First-principles data

DFT (r2SCAN) gives YCo3GeB in P6/mmm (remark: the magnetic order is undecided) a net magnetic moment of 0.00 μB per atom.
DFT (r2SCAN) predicts that HfCo in Pm-3m (remark: the magnetic order is undecided) has a net magnetic moment of 0.00 μB per atom.
DFT (r2SCAN) gives anatase TiO2 in I41/amd a net magnetic moment of 0.00 μB per atom.
hybrid DFT (HSE06) gives Y2(SeO3)2(SeO4) in C2/c a net magnetic moment of 0.00 μB per atom.
hybrid DFT (HSE06) gives chalcopyrite-type LiPN2 a net magnetic moment of 0.00 μB per atom.
DFT (r2SCAN) predicts that MgB12C2 in Imma has a net magnetic moment of 0.00 μB per atom.
hybrid DFT (HSE06) predicts that Ba4OF6 in P6_3mc has a net magnetic moment of 0.00 μB per atom.
DFT (r2SCAN) gives Sc5Ni2Sb in I4/mcm (remark: the magnetic order is undecided) a net magnetic moment of 0.05 μB per atom.